DFT results

DFT-HSE06 run on Ba2Cu4Zn5 (space group C2/m), (100) surface, 15.3 Å film finished: E_vac − EF = 2.3 eV
AK13 run on BiFO2Pb (space group P21/m, no. 11), neutral O-site vacancy (next to 3 Bi and 1 Pb), 30-atom cell finished: theoretical widest DOS gap near the Fermi level EF = 1.977 eV, theoretical energy gap between occupied and unoccupied states = 1.977 eV
DFT-PBEsol run on B5N4P (space group Imm2, no. 44), neutral Li in an interstitial position, 70-atom cell (remark: doubtful: the cell isn't fully relaxed) finished: electronic DOS in a window of about ±0.4 eV centered on the Fermi energy = 0.038 states/eV per atom
DFT (LDA) run on CuHfNS (space group R-3m), (11-20) surface, 9.0 Å film finished: E_vac − E_VBM = 5.4 eV
DFT-r2SCAN run on Ag2Al (space group C2/m, no. 12), (100) face, 4.9 Å film finished: specific surface energy = 1.1 J/m^2
PBEsol+DMFT run on FePd9Ag2 (space group P4/mmm) finished: max. long-lived d moment (PM state) = 3.142 μB, largest instantaneous d-shell moment m_inst = 3.238 μB
DFT-r2SCAN run on Sr2MnGe2O7 (space group P-421m), neutral Ge-on-Sr antisite, 48-atom cell, from the pure elements finished: ΔEf = 5.6 eV
HSE12s run on Pd2AsTe (space group P21/c), (001) surface, 8.6 Å film finished: E_vac − EF = 4.9 eV
DFT-r2SCAN run on MnPdS2 (space group R-3m, no. 166), (11-20) face, 7.8 Å film finished: nearest-neighbor distance averaged over all atoms = 2.301 Å, geometric slab thickness excluding atomic radii = 6.767 Å, minimum distance between any two atoms = 2.255 Å
DFT-r2SCAN run on MnNi5 (space group P-62m, no. 189), (10-10) face, 3.7 Å film finished: specific surface energy = 2.4 J/m^2
rVV10 run on LaPtI (space group P-3m1), sheet, 2 layers finished: E_vac − E_VBM = 5.4 eV
DFT-r2SCAN run on Au2Cu3Ni4 (space group C2/m, no. 12) finished: crystallographic density Dx = 12.23 g/cm^3, nearest-neighbor distance averaged over all atoms = 2.544 Å, lattice constant a = 8.234 Å, b = 3.657 Å, c-axis length = 7.782 Å, conventional unit-cell parameter β = 108.3 degrees
PET-OMat-S (machine-learned potential) run on FeP4Ru3 (space group C2, no. 5) finished: volume per atom = 14 Å3/atom
TASK run on HfTi3C2N2 (space group P4mm), Mo substituting for Ti (site 1 of 3), 1 in 12 finished: electronic DOS in a window of about ±0.4 eV centered on the Fermi energy = 0.291 states/eV per atom
r2SCAN+D3(BJ) run on Ti2STe3 (space group Pm), sheet, 1 layer finished: cleaving energy = 0.4 J/m^2
vdW-DF3-opt2 run on Sc3ZrO (space group Pm-3m), neutral Zr vacancy, 40-atom cell, from the pure elements (remark: doubtful: it includes the strain energy of another functional's geometry) finished: ΔEf = 1.0 eV